compound; system; functional; remark; relative weight of the specified vibration in the band [%]
hydroxylated (101) face of α-cristobalite SiO₂ with 4.9 OH nm⁻² present as single silanols; "band of the rock of CH3 bonded to C (mixed with the skeletal bend at C bonded to three C and N; the 4th highest in wavenumber of 4 such; one mode per cell) at the reacting site after the step O-H* + Mo(NtBu)2(NMe2)2 → O-Mo(NtBu)2(NMe2)* + HNMe2, 1.6 nm² surface cell"; r2SCAN+rVV10; "the product may have lower forms; less sure, as it couples to atoms that were held"; 21